{"formula": "Ta7W5", "sg": "Cmmm", "case": "neutral Ta-on-W antisite (next to 8 Ta), 24-atom cell", "xc": "r2SCAN", "mean radial displacement of the defect's first coordination shell (positive outward) [angstrom]": 0.025, "maximum host-atom displacement Δr_max [angstrom]": 0.026}
{"formula": "AuSnBi", "sg": "F-43m", "xc": "r2SCAN", "unit-cell parameter a [angstrom]": 6.883, "theoretical density [g cm⁻³]": 10.69, "nearest-neighbor distance averaged over all atoms [angstrom]": 2.981, "smallest interatomic separation [angstrom]": 2.981}